DFT results

crystal & system & functional & remark & adsorption energy relative to that on the clean surface (positive = destabilized) [eV] \\
\hline
SiCl4 adsorbed on Si-terminated NiSi2(111) precovered with 2.6 Me-amd per nm² & 1.54 nm² cell, Me-amd: N,N'-dimethylacetamidinate & rev-vdW-DF2 & this method missed its lab check on clean surfaces; the clean surface's cell may differ in width & 0.00 \\
atomic Ru adsorbed on Ru(0001) precovered with 1.9 C6H6 per nm² & lateral cell area: 1.59 nm² & RPBE//rev-vdW-DF2 & the same calculation in rev-vdW-DF2 missed its lab check on clean surfaces; the clean surface's cell may differ in width & 0.58 \\
Al(CH3)2Cl adsorbed on the CH3-precovered Al-terminated θ-CuAl2(001) surface (6.8 CH3/nm²) & lateral cell area: 1.46 nm² & rev-vdW-DF2 & this method missed its lab check on clean surfaces; the surface itself rearranges; it binds differently on the clean surface & 0.78 \\
H2 on the (321) surface of molybdenum precovered with 10.8 oxygen atoms per nm² & lateral cell area: 1.11 nm² & r2SCAN+rVV10//rev-vdW-DF2 & the same calculation in rev-vdW-DF2 missed its lab check on clean surfaces; it may split as it lands; it binds differently on the clean surface & 0.21 \\
SiHI2(ads) on Si-terminated t-MoSi2(112) with preadsorbed Si (16.9 nm⁻²) & lateral cell area: 1.24 nm² & optB88-vdW//rev-vdW-DF2 & the same calculation in rev-vdW-DF2 missed its lab check on clean surfaces; the surface itself rearranges; the layer rearranges into a lower form than its reference; an adsorbed state may be short-lived; the layer has a lower arrangement that the search missed & -0.01 \\
SiH2Cl adsorbed on Ni/Si-terminated NiSi(111) precovered with 1.9 (Cp) per nm² & 1.54 nm² cell & optB88-vdW//rev-vdW-DF2 & the same calculation in rev-vdW-DF2 missed its lab check on clean surfaces; the clean surface's cell may differ in width & -0.15 \\
NO on (111)-oriented iridium with a preadsorbed MeCp density of 1.9 × 10¹⁴ cm⁻² & lateral cell area: 1.61 nm² & r2SCAN+rVV10//rev-vdW-DF2 & the same calculation in rev-vdW-DF2 missed its lab check on clean surfaces; the clean surface's cell may differ in width & -0.08 \\
Ir(EtCp)(cod) adsorbed on Al/Ir-terminated IrAl(110) precovered with 4.5 Al per nm² & 1.79 nm² cell, cod: 1,5-cyclooctadiene & optB88-vdW//rev-vdW-DF2 & the same calculation in rev-vdW-DF2 missed its lab check on clean surfaces; it binds differently on the clean surface & -1.88 \\
H2 on acac-precovered Rh(111) (2.5 acac/nm²) & 1.57 nm² cell, acac: acetylacetonate & RPBE//rev-vdW-DF2 & the same calculation in rev-vdW-DF2 missed its lab check on clean surfaces; it may split as it lands; the clean surface's cell may differ in width & 0.20 \\
Al(CH3)2(ads) on NiAl(110) (Al/Ni-terminated, precovered with Cp at 2.4 × 10¹⁴ cm⁻²) & lateral cell area: 1.64 nm² & r2SCAN+rVV10//rev-vdW-DF2 & the same calculation in rev-vdW-DF2 missed its lab check on clean surfaces; the search may have missed a lower arrangement of the layer; the clean surface's cell may differ in width & -0.04 \\
Al(CH3)3 adsorbed on Al-terminated RuAl(100) precovered with 16.7 F per nm² & 1.07 nm² cell & r2SCAN+rVV10//rev-vdW-DF2 & the same calculation in rev-vdW-DF2 missed its lab check on clean surfaces; the surface itself rearranges; an adsorbed state may be short-lived; it binds differently on the clean surface & 1.26 \\
SiH2Cl2 on Si-precovered (8.8 nm⁻²), Si-terminated C54-TiSi2(111) & lateral cell area: 1.36 nm² & optB88-vdW//rev-vdW-DF2 & the same calculation in rev-vdW-DF2 missed its lab check on clean surfaces; an adsorbed state may be short-lived; it binds differently on the clean surface & -0.04 \\